{"compound": "monoclinic Sr₃Rh₄Cu₂", "space_group": "C2/m", "method": "r2SCAN", "largest spin moment within a sphere [μB]": 0.45}